Compound, Case, Functional, Remark, log10 of the Eyring rate constant per bond (s⁻¹) at 80 °C and 1 M etchant
wet chemical oxidation of the In-As bond in InAs (cluster model In(OH)₂(H₂O)-AsH₂) by aqueous Cl₂, "microsolvated by 3 additional H2O, c(etchant) = 1 mol/L, oxidation in multiple steps", ωB97M-V/C-PCM//B3LYP-D4, "this method missed its lab check; the change with temperature is unreliable; another path, with a much lower barrier, may be taken instead; rough, as its top isn't a saddle; the metal has fewer neighbors than in many solids, so may react far more easily than its film; the metal may hold too few waters; ωB97M-V's barriers on metals are below measured ones", 11.7